SnPdAc (Imm2) by r2SCAN -> energy of formation -0.93 eV/atom
LaCuZn (P-6m2) by r2SCAN -> energy of formation -0.28 eV/atom
K2ZrSnTe5 (P-1) by r2SCAN+rVV10 -> energy of formation -0.84 eV/atom
GeHSeF (P2₁) by r2SCAN -> net moment 0.00 μB/atom